HSE06 predicts that the complex formed by carbon substituting for aluminum and the oxygen self-interstitial in alpha-Al<sub>2</sub>O<sub>3</sub> (ground-state configuration in each charge state) (remark: not checked against measurements) has a defect level E(-1/-3) − E<sub>v</sub>, hydrostatic strain with ΔV/V₀ = -1.5% of 5.539 eV, a defect level E(-1/-3) − E<sub>v</sub>, hydrostatic strain with ΔV/V₀ = +1.5% of 5.349 eV, a Fermi level above E<sub>V</sub> at which the stable charge state changes between -1 and -3, with -2% biaxial strain in the (001) plane of 5.361 eV, a Fermi level above E<sub>V</sub> at which the stable charge state changes between -1 and -3, with +2% biaxial strain in the (001) plane of 5.245 eV, a thermodynamic transition level (-1/-3) relative to the valence band maximum, uniaxial stress along [100] giving -1% strain, energetically preferred orientation of 5.427 eV and a thermodynamic transition level (-1/-3) relative to the valence band maximum, uniaxial stress along [100] giving +1% strain, energetically preferred orientation of 5.409 eV.